compound, space group, system, functional, remark, "equilibrium log₁₀[c_pair/(c_1 c_2)] in dilute solution at 100 °C (c_1 and c_2 for unpaired atoms, all concentrations per host atom)", "equilibrium log₁₀[c_pair/(c_1 c_2)] in dilute solution at 400 °C (c_1 and c_2 for unpaired atoms, all concentrations per host atom)"
ruthenium, P63/mmc, "interstitial carbon atom paired with a substitutional sulfur atom on the ruthenium site, 96-atom host supercell", RPBE on rescaled r²SCAN geometries, "not checked against measurements; the interaction reaches far, so further shells and periodic images may matter; only an order of magnitude, with no vibrational entropy", 6.8, 4.1
Cu, Fm-3m, "Mn-Ti pair (Mn on Cu's site and Ti on Cu's site), 108-site supercell", r²SCAN, "not checked against measurements; only an order of magnitude, with no vibrational entropy", 1.9, 1.7